Formula & System & Theory & Remark & Result \\
\hline
the reaction W((CH3)3CN)2(N(CH3)2)2* → W((CH3)3CN)2(N(CH3)2)* + N(CH3)2* on Si-terminated tetragonal WSi2(112) & - & r2SCAN+rVV10//rev-vdW-DF2 & the same calculation in rev-vdW-DF2 missed its lab check; the saddle has no imaginary mode on a rigid slab; the surface itself rearranges; the barrier may be too low, as DFT didn't follow the whole path & activation barrier from the adsorbed reactant 0.41 eV; energy of the transition state relative to the gas-phase reactant -3.20 eV \\
*NH$_3$ → *NH$_2$ + *H on NiAl(100) (Al-terminated) & - & r2SCAN+rVV10//rev-vdW-DF2 & the same calculation in rev-vdW-DF2 missed its lab check & activation barrier from the adsorbed reactant 0.96 eV; energy of the transition state relative to the gas-phase reactant -0.47 eV \\
dissociation step N$_{2}$H$_{4}$(ad) → 2 NH$_{2}$(ad) on Ir(111) initially covered with 3.1 × 10¹⁴ acac per cm² & 1.61 nm² cell, acac: acetylacetonate & RPBE//rev-vdW-DF2 & the layer rearranges into a higher form than its reference, and a lower one may exist; the layer has a lower arrangement that the search missed; the search may have missed a lower arrangement of the layer & activation barrier from the adsorbed reactant 0.81 eV \\
CoH(PF$_3$)$_4$* → CoH(PF$_3$)$_3$* + PF$_3$* on H-precovered, Si-terminated CoSi$_2$(111) (8.1 H/nm²) & lateral cell area: 1.49 nm² & rev-vdW-DF2 & this method missed its lab check on clean surfaces' barriers; the layer has a lower arrangement that the search missed; only an estimate, as no saddle converged & activation barrier from the adsorbed reactant 1.63 eV; energy of the transition state relative to the gas-phase reactant 0.89 eV; energy of the transition state less that on the clean surface, both relative to the gas -0.20 eV \\
reaction Hf(CH3O)(MeCp)2* → Hf(MeCp)2* + CH3O* on Hf/N-terminated HfN(100) & - & optB88-vdW//rev-vdW-DF2 & the same calculation in rev-vdW-DF2 missed its lab check & activation barrier from the adsorbed reactant 1.04 eV \\
H loss from CH$_2$CHCH$_2$* to give CH$_2$CCH$_2$* and H* on the Si-terminated (111) facet of NiSi$_2$ already carrying 2.6 Si adatoms per nm² & lateral cell area: 1.15 nm² & rev-vdW-DF2 & this method missed its lab check on clean surfaces' barriers; the surface itself rearranges & activation barrier from the adsorbed reactant 1.52 eV; reverse activation barrier from the separately adsorbed products 1.52 eV; energy of the transition state less that on the clean surface, both relative to the gas 0.34 eV \\
reaction Ti(C6H6)2* → Ti(cyclo[CCHCHCHCHCH])(C6H6)* + H* on Si-terminated C54-TiSi2(111) precovered with 1.7 C6H6 per nm² & lateral cell area: 1.82 nm² & optB88-vdW//rev-vdW-DF2 & the same calculation in rev-vdW-DF2 missed its lab check on clean surfaces' barriers; the barrier may be too low, as DFT didn't follow the whole path & activation barrier from the adsorbed reactant 0.68 eV \\
the reaction HCOOH* → HCO* + OH* on Rh(211) precovered with 1.7 acac per nm² & 1.78 nm² cell, acac: acetylacetonate & optB88-vdW//rev-vdW-DF2 & the same calculation in rev-vdW-DF2 missed its lab check on clean surfaces' barriers & activation barrier from the adsorbed reactant 0.49 eV; reverse activation barrier from the separately adsorbed products 1.07 eV \\
decomposition of *RuCl2(CO)3 to *RuCl2(CO)2 and *CO on C2H5-modified Ru(0001) (C2H5 coverage 3.9 nm⁻²) & simulation cell of 1.02 nm² in the surface plane & optB88-vdW//rev-vdW-DF2 & the same calculation in rev-vdW-DF2 missed its lab check on clean surfaces' barriers & activation barrier from the adsorbed reactant 0.47 eV; energy of the transition state relative to the gas-phase reactant -3.88 eV; energy of the transition state less that on the clean surface, both relative to the gas 0.67 eV \\
the reaction CH3NH2* → CH2NH2* + H* on Si/Ti-terminated Ti5Si3(0001) & - & r2SCAN+rVV10//rev-vdW-DF2 & the same calculation in rev-vdW-DF2 missed its lab check; run without spin, with rev-vdW-DF2's change with spin added; the program warned about an electronic state & activation barrier from the adsorbed reactant 0.59 eV; energy of the transition state relative to the gas-phase reactant -0.94 eV \\
surface step AlH(CH$_3$)$_2$(ads) → AlH(CH$_3$)(ads) + CH$_3$(ads) on Al/Ir-terminated IrAl(110) with a preadsorbed F coverage of 9.8 nm⁻² & lateral cell area: 1.02 nm² & optB88-vdW//rev-vdW-DF2 & the same calculation in rev-vdW-DF2 missed its lab check on clean surfaces' barriers; the surface itself rearranges; the layer rearranges into a higher form than its reference, and a lower one may exist; an adsorbed state may be short-lived; it may split as it lands; the layer has a lower arrangement that the search missed; the saddle has no imaginary mode on a rigid slab; the search may have missed a lower arrangement of the layer; may include a further rebuilding of the surface & activation barrier from the adsorbed reactant 0.21 eV \\
Al/Ru-terminated RuAl(110): AlH$_2$(N(CH$_3$)$_3$)* -> AlH(N(CH$_3$)$_3$)* + H* & - & r2SCAN+rVV10//rev-vdW-DF2 & the same calculation in rev-vdW-DF2 missed its lab check; the slab's lower magnetic state isn't used & activation barrier from the adsorbed reactant 0.03 eV \\
decomposition of SiH$_2$Cl$_2$* to SiH$_2$Cl* + Cl* over silicon-terminated Mo$_3$Si(110) with preadsorbed bromine (7.4 atoms/nm²) & lateral cell area: 1.35 nm² & optB88-vdW//rev-vdW-DF2 & the same calculation in rev-vdW-DF2 missed its lab check on clean surfaces' barriers & activation barrier from the adsorbed reactant 2.55 eV; reverse activation barrier from the separately adsorbed products 1.03 eV; energy of the transition state relative to the gas-phase reactant 2.14 eV \\
reaction Al(CH3CH(CH2)CH3)2(CH3O)* → Al(CH3CH(CH2)CH3)2* + CH3O* on Al-terminated D023-ZrAl3(110) & - & rev-vdW-DF2 & this method missed its lab check & activation barrier from the adsorbed reactant 0.72 eV; energy of the transition state relative to the gas-phase reactant -1.48 eV \\
reaction RhCl(CO)2* → Rh(CO)2* + Cl* on Si-terminated MnP-type RhSi(011) (axes b < a < c) precovered with 3.8 N(CH3)2 per nm² & lateral cell area: 1.58 nm² & optB88-vdW//rev-vdW-DF2 & the same calculation in rev-vdW-DF2 missed its lab check on clean surfaces' barriers; the saddle has no imaginary mode on a rigid slab & activation barrier from the adsorbed reactant 0.27 eV; energy of the transition state relative to the gas-phase reactant -3.08 eV; energy of the transition state less that on the clean surface, both relative to the gas 0.29 eV \\
Co(CH$_2$CHCH$_2$)(CO)$_3$* → Co(CH$_2$CHCH)(CO)$_3$* + H* on Co/Si-terminated CoSi(100) with 5.1 preadsorbed CH$_3$ per nm² & lateral cell area: 1.56 nm² & RPBE//rev-vdW-DF2 & the reactant is unbound in this method, so this means little & activation barrier from the adsorbed reactant 0.66 eV \\
the reaction CH3CCH* → CH2CCH* + H* on Al-terminated Ni2Al3(10-11) & - & RPBE//rev-vdW-DF2 & - & activation barrier from the adsorbed reactant 1.22 eV; energy of the transition state relative to the gas-phase reactant -0.65 eV \\
the reaction MoCl5* → MoCl4* + Cl* on Mo(321) precovered with 10.8 NH per nm² & 1.11 nm² cell & r2SCAN+rVV10//rev-vdW-DF2 & the same calculation in rev-vdW-DF2 missed its lab check on clean surfaces' barriers; the layer rearranges into a higher form than its reference, and a lower one may exist; the saddle has no imaginary mode on a rigid slab & activation barrier from the adsorbed reactant 0.17 eV \\
the reaction HI* → H* + I* on Si-terminated NbSi2(10-12) precovered with 5.2 I per nm² & 1.53 nm² cell & r2SCAN+rVV10//rev-vdW-DF2 & the same calculation in rev-vdW-DF2 missed its lab check on clean surfaces' barriers; the surface itself rearranges; the saddle is mainly another motion than the bond's breaking & activation barrier from the adsorbed reactant 0.18 eV; reverse activation barrier from the separately adsorbed products 1.38 eV; energy of the transition state less that on the clean surface, both relative to the gas 0.05 eV \\
CH$_3$CH$_2$CH$_2$(ads) → CH$_3$CHCH$_2$(ads) + H(ads) on Al/Cu-terminated θ-CuAl$_2$(101) & - & RPBE//rev-vdW-DF2 & - & activation barrier from the adsorbed reactant 1.29 eV \\
reaction cyclo[CCCHCHCH]* → CHCHCHCC* on Al/Cu-terminated η2-CuAl(001) (axes b < c < a) & - & RPBE//rev-vdW-DF2 & - & activation barrier from the adsorbed reactant 1.83 eV \\
the reaction Si2Cl6* → 2 SiCl3* on Si-terminated IrSi(011) (axes b < a < c) precovered with 7.6 Si per nm² & 1.57 nm² cell & rev-vdW-DF2 & this method missed its lab check on clean surfaces' barriers; only an estimate, as no saddle converged & activation barrier from the adsorbed reactant 0.98 eV; energy of the transition state relative to the gas-phase reactant 0.41 eV \\
reaction Ni(Me-amd)2* → Ni(CH3NC(CH3)NCH2)(Me-amd)* + H* on Ni/Si-terminated NiSi(111) precovered with 1.3 Me-amd per nm² & 1.54 nm² cell, Me-amd: N,N'-dimethylacetamidinate & optB88-vdW//rev-vdW-DF2 & the same calculation in rev-vdW-DF2 missed its lab check on clean surfaces' barriers & activation barrier from the adsorbed reactant 1.06 eV; energy of the transition state relative to the gas-phase reactant -3.37 eV; energy of the transition state less that on the clean surface, both relative to the gas 0.18 eV \\
surface reaction CH$_3$N(CH)CH_ads → CH$_3$NCH_ads + CH_ads over Pt(111) & - & r2SCAN+rVV10//rev-vdW-DF2 & the same calculation in rev-vdW-DF2 missed its lab check & activation barrier from the adsorbed reactant 1.16 eV \\